- hafnon (hafnium silicate), Bi on the Hf site (Bi<sub>Hf</sub>), N↑ − N↓ equivalent to 1 μB at q = 0 and 0 μB at q = -1: DD-r²SCAN mass-weighted displacement ΔQ between the charge states (0/-1) 1.52 amu^½ Å, largest displacement of an atom between the charge states (0/-1) 0.08 Å
- monoclinic hafnium oxide (P2<sub>1</sub>/c, #14), Sn on the Hf site adjacent to Ta on the Hf site (Sn<sub>Hf</sub>–Ta<sub>Hf</sub>), N↑ − N↓ equivalent to 1 μB at q = 0 and 0 μB at q = -1: r²SCAN (remark: one charge is never the lowest (negative U)) mass-weighted displacement ΔQ between the charge states (0/-1) 2.30 amu^½ Å, largest displacement of an atom between the charge states (0/-1) 0.23 Å
- gallium arsenide, Pd on the Ga site (Pd<sub>Ga</sub>), N↑ − N↓ equivalent to 2 μB at q = +1 and 3 μB at q = 0: HSE06 (remark: the spin is unsure) mass-weighted displacement ΔQ between the charge states (+1/0) 1.78 amu^½ Å, largest displacement of an atom between the charge states (+1/0) 0.07 Å
- IGZO (P2/m, #10), N on the O site adjacent to a Zn antisite on the Ga site (N<sub>O</sub>–Zn<sub>Ga</sub>), ordered cations, at the O site with nearest neighbours 2 Ga + 2 Zn (d<sub>avg</sub> = 2.03 Å), spin moment 1 μB in the -1 charge state and 0 μB in the -2 charge state: HISS (remark: the pair isn't bound at some charges) mass-weighted displacement ΔQ between the charge states (-1/-2) 5.09 amu^½ Å, largest displacement of an atom between the charge states (-1/-2) 0.35 Å
- α-quartz silica, B on the Si site adjacent to P on the Si site (B<sub>Si</sub>–P<sub>Si</sub>), μ<sub>tot</sub>(q = -1) = 1 μB, μ<sub>tot</sub>(q = -2) = 0 μB, q = -2 in a metastable atomic configuration: HISS (remark: one charge is never the lowest (negative U); the pair isn't bound at some charges) mass-weighted displacement ΔQ between the charge states (-1/-2) 4.35 amu^½ Å, largest displacement of an atom between the charge states (-1/-2) 0.60 Å
- germanium, N substitutional adjacent to the O interstitial (N<sub>Ge</sub>–O<sub>i</sub>), N↑ − N↓ equivalent to 1 μB at q = 0 and 0 μB at q = -1: HISS mass-weighted displacement ΔQ between the charge states (0/-1) 3.81 amu^½ Å, largest displacement of an atom between the charge states (0/-1) 0.32 Å
- beta-silicon nitride (P6<sub>3</sub>/m, #176), Si-site vacancy adjacent to the H interstitial (V<sub>Si</sub>–H<sub>i</sub>), N↑ − N↓ equivalent to 1 μB at q = 0 and 0 μB at q = -1: DD-r²SCAN mass-weighted displacement ΔQ between the charge states (0/-1) 1.03 amu^½ Å, largest displacement of an atom between the charge states (0/-1) 0.11 Å
- gallium nitride, S on the N site adjacent to a N-site vacancy (S<sub>N</sub>–V<sub>N</sub>), N↑ − N↓ equivalent to 0 μB at q = +2 and 1 μB at q = +1: HISS (remark: the pair isn't bound at some charges) mass-weighted displacement ΔQ between the charge states (+2/+1) 3.24 amu^½ Å, largest displacement of an atom between the charge states (+2/+1) 0.23 Å
- rutile tin dioxide (P4<sub>2</sub>/mnm, #136), Au on the Sn site (Au<sub>Sn</sub>), N↑ − N↓ equivalent to 0 μB at q = +1 and 1 μB at q = 0: DD-r²SCAN mass-weighted displacement ΔQ between the charge states (+1/0) 1.78 amu^½ Å, largest displacement of an atom between the charge states (+1/0) 0.20 Å
- silicon, Zn substitutional adjacent to a Zn substitutional (Zn<sub>Si</sub>–Zn<sub>Si</sub>), N↑ − N↓ equivalent to 2 μB at q = 0 and 1 μB at q = -1: r²SCAN (remark: the spin is unsure; a lower electronic state was found) mass-weighted displacement ΔQ between the charge states (0/-1) 0.61 amu^½ Å, largest displacement of an atom between the charge states (0/-1) 0.04 Å
- alpha-alumina (R-3c, #167), Pt interstitial (Pt<sub>i</sub>), N↑ − N↓ equivalent to 0 μB at q = +2 and 1 μB at q = +1: HISS mass-weighted displacement ΔQ between the charge states (+2/+1) 6.47 amu^½ Å, largest displacement of an atom between the charge states (+2/+1) 0.40 Å
- 4H-SiC (P63mc), Ru on Si's site, on the hexagonal site of Si, net spin 0 μB at charge 0 and 1 μB at charge -1: r²SCAN mass-weighted displacement ΔQ between the charge states (0/-1) 0.54 amu^½ Å, largest displacement of an atom between the charge states (0/-1) 0.07 Å